First-principles data

Calculations on VN₂F₄ in P-1, triclinic with LDA yield a net spin moment of 0.14 Bohr magnetons per atom. Calculations on CrCdAlF₆ in P312, trigonal with r2SCAN+rVV10 (remark: doubtful: it relaxed to a cell whose proportions differ from the given one's by over 8%) yield an effective mass of electrons of 1.49 mₑ.